Computed values

Formula, Space group, Method, Calculated minimum direct energy gap [eV], Calculated energy gap including spin-orbit interaction [eV], Volumetric mass density [g/cm3], E_compound − E_competing phases [meV atom⁻¹]
orthorhombic BiGaSe₃, "Ama2, #40", HSE06+D3, 1.88, 1.49, 6.26, 52